Task: estimate the r²SCAN result for Ba3SnRuO7 (I4mm).
Answer: Ru-projected spin moment magnitude from a calculation with spin-orbit coupling 1.14 μ_B and total ms (with SOC) 2.06 μB per formula unit

Task: estimate the r²SCAN result for CoRhPt2 (P4mm).
Answer: Co-projected spin moment magnitude from a calculation with spin-orbit coupling 2.27 μ_B, Rh-projected spin moment magnitude from a calculation with spin-orbit coupling 0.96 μ_B and total ms (with SOC) 3.71 μB per formula unit

Task: estimate the r²SCAN+rVV10 result for Rb4AgU3S8 (R-3m).
Answer: U-projected spin moment magnitude from a calculation with spin-orbit coupling 2.02 μ_B and total ms (with SOC) 6.65 μB per formula unit

Q: What does r²SCAN give for Gd2H4Te (R-3m)?
A: The Gd-projected spin moment magnitude from a calculation with spin-orbit coupling is 6.84 μ_B.

Q: What does r²SCAN give for MnPdSb4 (P2/m)?
A: The Mn-projected spin moment magnitude from a calculation with spin-orbit coupling is 3.45 μ_B.

Q: What does r²SCAN give for YbMn2Ge2 (I4/mmm)?
A: The Mn-projected spin moment magnitude from a calculation with spin-orbit coupling is 3.56 μ_B.

Q: What does r²SCAN give for YbRuGe (P4/nmm)?
A: The Yb-projected spin moment magnitude from a calculation with spin-orbit coupling is 0.14 μ_B and the total ms (with SOC) is 0.13 μB per formula unit.

Q: What does r²SCAN give for Li3RhNp2Se6 (C2/m)?
A: The Rh-projected spin moment magnitude from a calculation with spin-orbit coupling is 0.17 μ_B, the Np-projected spin moment magnitude from a calculation with spin-orbit coupling is 3.51 μ_B and the total ms (with SOC) is 7.75 μB per formula unit.